ordered Ga0.5Al0.5Sb(110) surface (space group I-42d, No. 122), GaAlSb2-terminated, with GaAlSb2 beneath, from the bulk band edges / r²SCAN+rVV10 / IP: 4.85 eV
β-Ga2O3, Ca(Ga)-Zr(Ga) complex / PBE0 / (+/0) level relative to the valence band maximum: 0.87 eV
AsInS3 (space group Cmc2_1, No. 36), point defect S(In) / HSE06 (remark: further charges may be stable) / (+/0) level relative to the valence band maximum: 1.50 eV / (+/0) level's depth below the conduction band minimum: 0.00 eV
O14PtSi2Sr8(001) surface (space group C2, No. 5), SrO-terminated, with O beneath / r2SCAN / displacement of surface strontium atoms away from the middle of the slab: -0.32 Å / displacement of surface oxygen atoms away from the middle of the slab: -0.09 Å
Al2GeSe (space group I-42d), (001) surface, ending in half a plane of Al over GeSe / r2SCAN / surface energy per unit area: 0.96 J m⁻²
double perovskite O6SbSr2Y, point defect F(O), site 4e at 0.19 0.02 0.27, in the growth that favours it most / r²SCAN with HSE06 band edges / defect formation energy at mid-gap: 0.67 eV
As3Sr2Zn2 (space group C2/m, No. 12), point defect S(As), site 4i at 0.35 0 0.71 / HSE06 / (+/0) level relative to the valence band maximum: 0.64 eV / (+/0) level's depth below the conduction band minimum: 0.01 eV
Al11NO15 (space group P1, No. 1), point defect Si(Al), site 1a at 0.52 0.24 0.86, in the growth that favours it most / r²SCAN with HSE06 band edges / ΔEf(q = +1) with the Fermi energy at the VBM: -2.71 eV / ΔEf(q = -1) with the Fermi energy at the VBM: 7.84 eV
CaCl2-type O2Pt, point defect V(Pt) / r²SCAN with HSE06 band edges (remark: further charges may be stable) / unpaired electron count at charge 0: 4 / unpaired electron count at charge -1: 3 / unpaired electron count at charge -2: 2 / unpaired electron count at charge -3: 1
O9Se2V2 (space group P2_1/c, No. 14), point defect Cl(O), site 4e at 0.06 0.54 0.84, in the growth that favours it most / r²SCAN+rVV10 with HSE06 band edges (remark: further charges may be stable) / defect formation energy at mid-gap: 0.79 eV
Ca5Al2P6 (space group Pbam), Ca vacancy, site 4g at 0.18 0.51 0, in the growth that favours it most / r²SCAN with HSE06 band edges (remark: further charges may be stable) / ΔEf(q = -2) with the Fermi energy at the VBM: 2.76 eV
BNaS2 (space group R-3c, No. 167), point defect V(S), site 18e at 0.24 0 0.25, in the growth that favours it most / r²SCAN with HSE06 band edges (remark: further charges may be stable) / defect formation energy at mid-gap: 2.92 eV